r2SCAN+rVV10 predicts that La6Sb2TeSe3 (C2/m) has a stiffness coefficient c11 of 155 GPa, a stiffness coefficient c12 of 20.2 GPa, a stiffness coefficient c13 of 24.7 GPa, a stiffness coefficient c22 of 112 GPa, a stiffness coefficient c23 of 67.0 GPa and a stiffness coefficient c33 of 106 GPa.